DFT results

bare Ru(0001), band of the up-and-down vibration of H bonded to three Ru (one mode per cell) at the reacting site after the step SiHMe3 → SiMe3* + H*, 1.0 nm² cell by rev-vdW-DF2 (remark: not checked against measurements; the product may have lower forms) → out-of-plane IR intensity per cell 0.0 km/mol
a-InZnO (In:Zn = 1:1), In atom (bonded to 6 O; 3.76 Å from the defect) at an O vacancy with one H 4.6 Å away (charge -1; as H on metal; the missing O was bonded to 3 In and 1 Zn; the metals nearest to the vacant site are In at 1.7 Å, In at 2.3 Å, In at 2.5 Å, In at 2.5 Å and Zn at 3.5 Å) by LAK on r2SCAN geometries (remark: such values missed their lab check, which had only other elements; a learned potential made the glass; it may ionize in a larger cell; metals trap two of the electrons, and in HSE06 such forms are almost never as stable as charge +1) → ¹¹⁵In NQCC (C_Q) 234 MHz
β-phase Si₃N₄ (0001) surface functionalized with chlorine at 6.0 atoms/nm² and NH at 6.0 groups/nm², etch step (*N)SiCl3 + HCl(g) → *NH + SiCl4(g) (HCl breaking the last Si-N back bond; once the site has reacted with 2 HCl), 1.50 nm² cell by r2SCAN+rVV10 (remark: includes the strain of a crowded layer) → Si-Cl distance at the transition state (a bond that the reaction forms) 3.13 Å, N-H distance at the transition state (a bond that the reaction forms) 1.45 Å, chlorine–hydrogen separation in the transition state for the bond that breaks 1.49 Å, silicon–nitrogen separation in the transition state for the bond that breaks 1.84 Å, lower limit for the imaginary reaction-coordinate frequency of the activated complex 649 1/cm
clean Pd(111) surface, surface Pd atom (bonded to 9 Pd, and to N and 3 Si of the adsorbate; 0.1 Å below the adsorbate-free surface's top heavy atom) beside reacted trisilylamine (split into H6NSi3 (on Pd) and 3 × H (on Pd)), coverage 0.95 per nm² by RPBE ΔSCF on r2SCAN+rVV10 geometries (remark: its lab check passed, but had no case like this; other products may be lower) → E_B(Pd 3d5/2) (E_F = 0, calibrated to one experimental line) 335.48 eV, palladium 3d5/2 core-electron binding energy shift (ΔCEBE) from the same level in the substrate 0.40 eV
anatase TiO₂, (Mg_Ti–N_O) defect complex, charge 0, spin 1/2, about Cs symmetry, nucleus: O with 3 Ti at 1.91 to 1.99 Å, 2.69 Å from the atom with the most spin, mean of 2 alike by r2SCAN on HSE06 geometries (remark: in a test radical the isotropic part was over 25% off the all-electron value) → ¹⁷O Fermi contact term -5.86 MHz, axial component of the ¹⁷O hyperfine tensor, (A∥ − A_iso)/2 -3.07 MHz
N_O near the interface of an a-SiO₂ layer on a-InGaZnO₄ (model #2), 6.4 Å into the amorphous InGaZnO4 from interface 1 by HISS (remark: one site in one model; shallow levels aren't counted; includes a wider rearrangement of the stack; a more oxidized form may be more stable) → preferred charge state for a Fermi level at the valence band top of amorphous InGaZnO₄ 5 e
zincblende GaAs (F4̄3m), Na_Ga, net spin 0 μB at charge 0 and 1 μB at charge -1 by DFT-HSE06 (remark: the spin is unsure; may be a broken-symmetry spin state; other motions may carry the capture; from an extrapolated curve; such barriers missed their lab check, and real ones can be far lower) → Marcus barrier height for electron trapping at the defect with charge 0 1.11 eV
Hf (P6₃/mmc), interstitial H at the I2 stacking fault on (0001) by DFT-r2SCAN → shortest interatomic distance from H at its lowest-energy position in the fault 1.995 Å, H nearest-neighbour distance far from the fault plane 1.986 Å, relaxation volume far from the fault 3.2 Å³
ferroelectric Pca2_1 HfO₂(111) film sandwiched between Ru(0001) electrodes under short-circuit conditions, 6 cation planes thick, hcp Ru strained to fit the film, abrupt single-domain model, polarization counted from cubic fluorite, with 1/2 N added for each outermost cation at its top interface, polarized toward the top interface by r2SCAN+rVV10 (remark: not checked against measurements) → out-of-plane polarisation at the film centre normalised to the bulk value 114 %
perovskite (SrZrO₃)_8 containing 6 substitutional Sn at Zr positions, one quasi-random cell, stress-free, space group P21/m, pseudocubic axes a ≤ b ≤ c by PBEsol on r2SCAN+rVV10 geometries (remark: this method missed its lab check) → electronic dielectric constant along a 4.44, high-frequency dielectric constant along b 4.44, optical-frequency dielectric constant for E ∥ c 4.40
surface reaction SiH(CH₃)₃_ads → Si(CH₃)₃_ads + H_ads on Mo(110) with 5.3 × 10¹⁴ cm⁻² of preadsorbed I, 1.12 nm² cell by RPBE//rev-vdW-DF2 (remark: the reactant is unbound in this method, so this means little) → forward barrier E_a,fwd, referenced to the adsorbed reactant 1.73 eV
a-GaZnO (Ga:Zn = 5:1), Zn atom (bonded to 4 O at 1.97 to 2.06 Å), defect-free, quenched sample 3 by HSE06 on r2SCAN geometries (remark: such values missed their lab check; a learned potential made the glass) → ⁶⁷Zn NMR quadrupolar coupling parameter C_Q -18.2 MHz